Calculated properties

| formula | symmetry | method | result | experiment |
|---|---|---|---|---|
| Ti$_2$O$_2$N | Pmmn | r2SCAN meta-GGA | density 4.49 g/cm³; energy above competing phases 58 meV/atom; cohesive energy 6.68 eV/atom; states at Fermi level 0.22 per eV per atom | - |
| barium hafnium tantalum selenide Ba$_3$HfTa$_2$Se$_9$ | P6$_3$/mmc | r²SCAN+U | density 6.69 g/cm³; energy above competing phases 57 meV/atom | - |
| dysprosium vanadium oxide Dy$_2$V$_2$O$_7$ | Fd-3m | r²SCAN+U | density 7.17 g/cm³; energy above competing phases 46 meV/atom | - |
| lithium platinum germanide Li$_3$PtGe$_2$ | I4$_1$/amd | r2SCAN meta-GGA | density 7.11 g/cm³; energy above competing phases -33 meV/atom; cohesive energy 3.60 eV/atom; states at Fermi level 0.23 per eV per atom | - |
| intermetallic PdAu$_2$Be$_3$ | P4mm | r2SCAN meta-GGA | density 11.85 g/cm³; energy above competing phases 14 meV/atom; cohesive energy 3.99 eV/atom; states at Fermi level 0.24 per eV per atom | - |
| neodymium sulfide Nd$_3$S$_4$ | I-42d | r²SCAN+rVV10 | density 5.90 g/cm³; energy above competing phases 26 meV/atom; states at Fermi level 0.50 per eV per atom | Nd3S4 (I-43d): density = 6.02 g/cm³ (x-ray) |
| TiGeVO6 | P42nm | r²SCAN+U | density 5.00 g/cm³; energy above competing phases 16 meV/atom | - |
| protactinium osmium germanide PaOsGe | Pnma | r2SCAN meta-GGA | density 14.62 g/cm³; energy above competing phases 52 meV/atom; cohesive energy 6.64 eV/atom; states at Fermi level 0.61 per eV per atom | - |
| ZnNi$_3$O$_2$(SeO$_3$)$_2$ | R-3m | r²SCAN+U | density 5.20 g/cm³; energy above competing phases 97 meV/atom | - |
| intermetallic Ni$_3$Rh$_8$ | C2/m | r2SCAN meta-GGA | density 11.56 g/cm³; energy above competing phases 40 meV/atom; cohesive energy 5.19 eV/atom; states at Fermi level 1.23 per eV per atom | - |
| sodium barium indium telluride NaBa$_2$InTe$_3$ | R3m | r²SCAN+rVV10 | density 4.83 g/cm³; energy above competing phases 96 meV/atom; cohesive energy 3.67 eV/atom | - |
| beryllium tin telluride Be$_7$SnTe$_8$ | P3m1 | GGA-PBEsol | density 5.35 g/cm³; energy above competing phases 41 meV/atom | - |
| copper magnesium tantalum oxide Cu$_4$MgTa$_3$O$_{12}$ | R3 | r²SCAN+U | density 7.78 g/cm³; energy above competing phases 75 meV/atom | - |
| CdInTeI | R3m | r²SCAN+rVV10 | density 5.34 g/cm³; energy above competing phases 89 meV/atom; cohesive energy 2.40 eV/atom | - |
| MgAl2S4 | Fd-3m | r²SCAN+rVV10 | density 2.62 g/cm³; energy above competing phases 17 meV/atom; cohesive energy 4.48 eV/atom | - |
| Ca3AgSn3 | C2/m | r2SCAN meta-GGA | density 4.95 g/cm³; energy above competing phases -2 meV/atom; cohesive energy 3.37 eV/atom; states at Fermi level 0.24 per eV per atom | - |
| yttrium zirconium oxide Y$_2$Zr$_2$O$_7$ | P-1 | r2SCAN meta-GGA | density 5.37 g/cm³; energy above competing phases 51 meV/atom; cohesive energy 7.37 eV/atom | - |
| intermetallic Re$_7$Pt | P-6m2 | r2SCAN meta-GGA | density 21.21 g/cm³; cohesive energy 7.41 eV/atom; states at Fermi level 0.715 per eV per atom | - |
| gallium aluminum phosphide GaAlP$_2$ | P6$_3$mc | r2SCAN meta-GGA | density 3.23 g/cm³; energy above competing phases 5 meV/atom; cohesive energy 3.93 eV/atom | - |
| yttrium tungsten oxide Y$_2$W$_3$O$_{12}$ | R-3c | r2SCAN meta-GGA | density 4.10 g/cm³; energy above competing phases 17 meV/atom; cohesive energy 6.74 eV/atom | Y2W3O12 (Pbcn): density = 4.4 g/cm³ |
| cubic Laves phase GdFe$_2$ | - | r2SCAN meta-GGA | density 8.88 g/cm³; energy above competing phases 8 meV/atom; cohesive energy 4.45 eV/atom; states at Fermi level 0.85 per eV per atom | - |
| calcium zinc silicide Ca$_4$ZnSi$_7$ | C2 | r2SCAN meta-GGA | density 2.87 g/cm³; energy above competing phases 21 meV/atom; cohesive energy 3.98 eV/atom; states at Fermi level 0.25 per eV per atom | - |
| Ca6CBi2 | Fm-3m | r2SCAN meta-GGA | density 4.30 g/cm³; energy above competing phases 6 meV/atom; cohesive energy 3.41 eV/atom | - |
| ZnSnAsP | I2$_1$2$_1$2$_1$ | r2SCAN meta-GGA | density 5.04 g/cm³; energy above competing phases 5 meV/atom; cohesive energy 3.00 eV/atom | - |
| Ta(AsO3)(TeO3) | P21 | r²SCAN+rVV10 | density 6.06 g/cm³; energy above competing phases 27 meV/atom; cohesive energy 5.38 eV/atom | - |
| terbium bismuth oxide TbBiO$_3$ | R-3 | HSE06 hybrid DFT | density 8.77 g/cm³ | - |
| scandium bismuth selenide Sc$_2$BiSe | R-3m | r2SCAN meta-GGA | density 6.66 g/cm³; energy above competing phases 53 meV/atom; cohesive energy 4.51 eV/atom; states at Fermi level 0.52 per eV per atom | - |
| Sc3ZrN3 | Cm | r2SCAN meta-GGA | density 4.74 g/cm³; energy above competing phases 33 meV/atom; states at Fermi level 0.33 per eV per atom | - |
| Sc3HfTiN5 | R3m | r2SCAN meta-GGA | density 6.52 g/cm³; energy above competing phases 30 meV/atom; cohesive energy 6.81 eV/atom; states at Fermi level 0.24 per eV per atom | - |
| actinium rhodium hydride Ac$_4$RhH$_{12}$ | Im-3m | r2SCAN meta-GGA | density 7.59 g/cm³; energy above competing phases 185 meV/atom; cohesive energy 3.28 eV/atom; states at Fermi level 0.21 per eV per atom | - |
| intermetallic Cu$_2$In$_3$Sn | P-4m2 | r2SCAN meta-GGA | density 7.75 g/cm³; energy above competing phases 11 meV/atom; cohesive energy 3.08 eV/atom; states at Fermi level 0.32 per eV per atom | - |
| HfTaZnGa$_4$Ge | P2 | r2SCAN meta-GGA | density 10.05 g/cm³; energy above competing phases 64 meV/atom; cohesive energy 4.13 eV/atom; states at Fermi level 0.18 per eV per atom | - |